| Formula | Symmetry | experiment | Functional | Refractive index in PBEsol | Birefringence in PBEsol |
|---|---|---|---|---|---|
| antimony(III) sulfide | No. 166 | Sb2S3 (Pnma): refractive index 3.308 (at 1550 nm, crystalline state, ellipsometry); Sb2S3 (stibnite, Pnma): size of the birefringence 0.22 (single crystal, at 656 nm, difference of two measured principal indices) | PBEsol, on the structure from r2SCAN+rVV10, of the electrons alone, at long wavelengths | 4.245 | 1.277 |